First-principles data

complex of one oxygen vacancy and 2 hydrogen atoms near the a-Al$_2$O$_3$/a-SiO$_2$ interface, 2.6 Å into the a-Al$_2$O$_3$ from interface 1 / HSE06 (remark: one site in one model; the passivant doesn't stay bonded at the defect; includes a wider rearrangement of the stack; an unsure charge correction; this method missed its lab check) / thermodynamic transition level ε(+4/+2) relative to the valence band maximum of amorphous Al$_2$O$_3$ 1.77 eV